diamond-cubic Ge [Fd-3m, No. 227], substitutional P dopant complexed with a substitutional In dopant, in its lowest form at each charge
functional: hybrid DFT (HSE06)
isotropic elastic dipole in charge state 0 (positive for lattice expansion): 2.7 eV

amorphous Ga-Zn oxide (Ga:Zn = 1:5), O atom (bonded to 4 Zn; 2.20 Å from the defect) at interstitial H (charge +1; as a hydroxyl; nearest metals Zn at 2.3 Å, Zn at 2.5 Å, Zn at 2.5 Å, Zn at 2.6 Å and Zn at 2.7 Å)
functional: DFT (r2SCAN)
remark: such values missed their lab check; a learned potential made the glass
C_Q(¹⁷O): -1.65 MHz
EFG tensor asymmetry: 0.76

an extra O atom in amorphous Ru50Ti50, mean over cells
functional: DFT (r2SCAN)
remark: not checked against measurements; a learned potential made the glass
zero-point correction to the solution energy at the most stable site (from triplet O2 gas): 0.03 eV
zero-point correction to the activation energy of permeation (from triplet O2 gas): 0.01 eV
zero-point energy correction to the activation energy for diffusion: -0.02 eV

amorphous Ga-Zn oxide (Ga:Zn = 5:1), O atom (neighbours Ga at 1.80 Å (which has 4 O), Ga at 1.87 Å (4 O), Ga at 2.17 Å (5 O)), defect-free, quenched sample 5, 1 eV broadening, energy scale calibrated to ZnO's measured peak
functional: r²SCAN with a full core hole
remark: such values missed their lab check; a learned potential made the glass
photon energy at which the O K-edge absorption cross section first reaches 0.25 Mb: 532.34 eV
centroid energy of the O K-edge absorption spectrum between 528 and 548 eV: 538.85 eV
1st peak energy in O K-XANES (of 4 peaks): 534.5 eV
hν at the 2nd of 4 O K-edge absorption maxima: 537.2 eV
E_peak (O K-edge absorption, peak 3 of 4): 538.8 eV
oxygen K-edge absorption peak energy (4th of 4 peaks): 545.6 eV

the reaction Ir(acac)3* → Ir(acac)2* + acac* on Ir(211) precovered with 5.5 H per nm², 1.82 nm² cell, acac: acetylacetonate
functional: harmonic transition-state theory on RPBE//rev-vdW-DF2
remark: any barrier to entering the layer is left out; DFT didn't follow the whole path; may be too fast, as any rise to the separated fragments isn't counted
log10 of the reactive uptake coefficient at 300 °C, excluding site blocking by the layer: -29.9

bare MgO(100), ordered monolayer of the sulfonic acid C8H18O3S (R-SO3H → RSO3* + H*, R = octyl, H* on a surface anion), 3.79 molecules per nm², 1 per cell
functional: rev-vdW-DF2
number of tail bonds in the gauche conformation: 0 per cell
average number of bonds to the surface: 2 per molecule
average O–Mg bond length (molecule–surface): 2.08 Å

aqueous [Ba(C6H4O2)(H2O)6], dodecahedral, singlet, ligand bound by 2 phenolic O; ligand, in any protonation state: catecholate
functional: B3LYP-D4/C-PCM with 12 explicit outer waters
mean Ba–OAr bond length: 2.723 Å
mean Ba–O(H2O) bond length: 2.902 Å
number of solute–outer water hydrogen bonds with the solute as donor: 11
number of hydrogen bonds accepted from outer-sphere water molecules: 8

SiH2Cl2(a) → SiHCl2(a) + H(a) on Si-terminated t-WSi2(112) predosed to a coverage of 14.5 O atoms/nm², 1.24 nm² cell
functional: RPBE//rev-vdW-DF2
remark: the surface itself rearranges; the layer rearranges into a higher form than its reference, and a lower one may exist; an adsorbed state may be short-lived; the layer rearranges into a lower form than its reference; the layer has a lower arrangement that the search missed; the barrier may be too high, as the path starts above the reactants' lowest state; may include a further rebuilding of the surface
reverse activation barrier from the separately adsorbed products: 1.87 eV

ordered Hf0.5Zr0.5O2 [Pc, No. 7], W replacing Hf complexed with Si replacing Hf, polar orthorhombic phase, Hf and Zr in alternate (001) planes, charge -1, spin 3/2, about C1 symmetry, nucleus: O with 2 Zr at 2.00 to 2.14 Å and 1 W at 2.06 Å, 2.06 Å from the atom with the most spin
functional: PBEsol on HSE06 geometries
¹⁷O Fermi contact term: -3.19 MHz
electron–nuclear dipolar coupling constant T for ¹⁷O (A∥ = A_iso + 2T): 1.76 MHz
integrated spin magnetization in the atom's Voronoi volume: 0.110 electrons

layered hexagonal (held flat) GaN with Li on 8.33% of the cation sites and P on 8.33% of the cation sites, stress-free, one quasi-random Ga40Li4P4N48 cell
functional: DFT (r2SCAN)
remark: not checked against measurements
total energy relative to the wurtzite structure: 368.0 meV per formula unit

near-interface Ga dangling bond with three N back-bonds at SiO2 on both polar faces of Al0.25Ga0.75N, 0.6 Å into the Al0.25Ga0.75N from interface 1, the metal face, (0001), of Al0.25Ga0.75N against SiO2, total charge 0, reaction: Ga• + H2O → Ga-OH + H
functional: LC-ωPBE
remark: one path at one site in one model; the released atom ends up bonded, not free; the end is hardly a minimum; the products have a lower arrangement; not checked against measurements
E_a,rev: 0.00 eV
total-energy change from initial to final state: 1.91 eV

Ru at the Σ3 (112)[1-10] symmetric tilt grain boundary (coherent twin) in bcc W, substituting for W, 8.13 solute atoms per nm²
functional: LAK + Landauer transport
remark: the same calculation in r2SCAN missed its lab check on pure metals' clean boundaries; the solute changed the boundary's structure; the functionals differ widely on the added resistance; may not be converged
additional specific resistance due to the solute: 0.55 fΩ m²
resistance-area product: 1.65 fΩ m²
⟨R⟩, average electron reflection probability: 54.8 %
Landauer conductance per unit area: 0.3312 ×10¹⁵ S/m²